DFT results

orthorhombic Al1 Ni4 Si3 Y2 (C222), Ge dopant on a Si site (Ge_Si) (4-fold site), 1 in 9; r2SCAN; substitution energy: 0.31 eV
tetragonal Bi2 Cu1 O4 (P4/ncc), Se dopant on an O site (Se_O), 1 in 16; LDA (remark: not the ground state; doubtful: it includes the strain energy of another functional's geometry); substitution energy: 3.02 eV
triclinic As2 P1 Te3 Y6 (P-1), Cl dopant on a Te site (Cl_Te) (site 2 of 2), 1 in 9; PET-OMAD-S (machine-learned potential); substitution energy: 0.02 eV
monoclinic La2 Te5 (P2_1/m), Se dopant on a Te site (Se_Te) (site 5 of 5), 1 in 20; HSE06+D3(BJ); substitution energy: 0.18 eV
orthorhombic O7 Sb1 Y3 (Cmcm), Sc dopant on an Y site (Sc_Y) (8-fold site), 1 in 12; PBEsol; substitution energy: 1.08 eV
hexagonal Cu5 In1 (P-62m), Pb dopant on an In site (Pb_In), 1 in 6; r2SCAN; substitution energy: 1.06 eV
CaSc2Pt3 (P4/mmm), Ag substituting for Pt (14-fold site), 1 in 12; WC (remark: doubtful: it includes the strain energy of another functional's geometry); substitution energy: 1.69 eV
monoclinic Mo3 S4 Te4 V1 (Pm), As dopant on a Te site (As_Te) (site 3 of 4), 1 in 8; r2SCAN+D3(BJ); substitution energy: 0.42 eV
fluorite-type PtAl2, Cr dopant on a Pt site (Cr_Pt), 1 in 8; PBEsol; substitution energy: 4.38 eV
Cr3Si-type Mo3Sn, Ti dopant on a Sn site (Ti_Sn), 1 in 8; optB88-vdW (remark: doubtful: it includes the strain energy of another functional's geometry); substitution energy: -1.17 eV
Pd3Pt2NiGe3 (Pm), Zn substituting for Pt (4-fold site), 1 in 8; MACE-MPA-0 (machine-learned potential); substitution energy: 0.91 eV
β′-Mg9Si5, Zn dopant on a Mg site (Zn_Mg) (4-fold site), 1 in 18; BEEF-vdW; substitution energy: 0.27 eV